When In3ScO6 (R3) is calculated with PBE, the cell length a is 5.523 angstrom, the c lattice constant is 14.71 angstrom, the calculated density is 6.221 g/cm^3 and the mean nearest-neighbour distance is 2.127 angstrom.
When a two-dimensional (2D) nanosheet of NbAlAs2Br2 is calculated with HSE06@PBE (remark: doubtful), the E_vac − E_VBM is 5.5 eV.
We ran WC on NiCoFe (P2/m) (+0.8% strain applied along the [001] axis) and found that its DOS within ~0.2 eV of E_F is 0.837 states/eV per atom, its DOS spin polarization near E_F is -60.69 % and its maximum spin magnetic moment on a single atom is 2.654 μB.
We ran r2SCAN on Ti4NbZr3Si8 (Pmm2) (remark: doubtful: it includes the strain energy of another functional's geometry) and found that its E_form is -0.5 eV per atom.